{"formula": "rocksalt SrTe", "case": "-3% [001] uniaxial strain", "xc": "DFT-PBEsol", "lowest optical phonon at the zone centre (negative if imaginary) [cm⁻¹]": 113.8, "mean lattice thermal conductivity at 300 K [W/(m K)]": 10.58, "lattice thermal conductivity across the c axis at 300 K [W/(m K)]": 8.948, "lattice thermal conductivity along the c axis at 300 K [W/(m K)]": 13.85, "mean lattice thermal conductivity at 300 K with a single isotope of each element [W/(m K)]": 10.90}
{"formula": "GaBP2", "sg": "P3m1", "xc": "MACE-MPA-0+D3(BJ) (machine-learned potential)", "lowest optical phonon at the zone centre (negative if imaginary) [cm⁻¹]": 121.7}